Simulation summary

| formula | symmetry | case | method | result | measured |
|---|---|---|---|---|---|
| FeMnTi | #63 | without spin polarization | DFT-r2SCAN | incompressibility 238 GPa | - |
| Mo$_2$Y$_5$O$_{12}$ | #12 | - | DFT-r2SCAN | enthalpy of formation -3.32 eV/atom | - |
| HgTe | #216 | - | r²SCAN+rVV10 | enthalpy of formation -0.16 eV/atom | formation enthalpy -33.89 kJ/mol |
| Sc$_2$Ba$_2$O$_5$ | #55 | - | DFT-r2SCAN | shear elastic modulus 54 GPa; Young's modulus 138 GPa | - |
| NbCrKF$_6$ | #119 | - | r²SCAN+U | enthalpy of formation -2.87 eV/atom | - |
| KAg3HfS4 | P-43m | - | DFT-HSE06 | calculated energy gap 2.39 eV | - |
| PdBa$_2$H$_4$ | #156 | - | r²SCANh | net magnetization 0.00 μB per atom | - |
| LuLiSi$_2$N$_4$ | #82 | - | DFT-r2SCAN | net magnetization 0.00 μB per atom | - |